Task: estimate the r²SCAN+rVV10 result for the reaction Ru(C5H5)* + H2 → RuH* + CpH on amorphous SiO2 with 4.1 OH per nm², carrying the product of O-H* + RuCp2 → O-Ru(C5H5)* + CpH (A = 1.45 nm² per cell) (remark: a structure isn't fully relaxed; one patch of a glass that a learned potential made; the precursor's own reaction is doubtful; the slab has a lower form).
Answer: zero-point correction to the transition-state energy (relative to the separated reactants) 0.19 eV

Q: What does r²SCAN give for interstitially incorporated Ru in amorphous NbN (relaxed from the largest voids, site-averaged) (remark: a learned potential made the glass)?
A: The Bader charge of Ru (at rest) is -0.09 e, the Bader volume of Ru (at rest) is 16.8 Å³, the magnetic moment of Ru (at rest) is 0.0 μB and the distance from Ru to its nearest atom (at rest) is 2.08 Å.

Task: estimate the r²SCAN+rVV10 result for polar orthorhombic (Pca21) ZrO2 with Er on 6.25% of the cation sites and compensating vacancies on 1.56% of the O sites ((001) film, -2% biaxial strain, one Zr30Er2O63 SQS).
Answer: mean Born effective charge of Er 3.96 e, mean Born effective charge of Zr 5.35 e and mean Born effective charge of O -2.67 e

Task: estimate the r²SCAN result for the Cr_La defect in A-lanthanum sesquioxide (energetically preferred configuration in each charge state) (remark: the supercell may bias an open shell's anisotropy; not checked against measurements).
Answer: lowest principal value of the elastic dipole (positive if it expands the crystal) (charge 0) -9.7 eV, middle principal value of the elastic dipole (positive if it expands the crystal) (charge 0) -6.8 eV and highest principal value of the elastic dipole (positive if it expands the crystal) (charge 0) -0.1 eV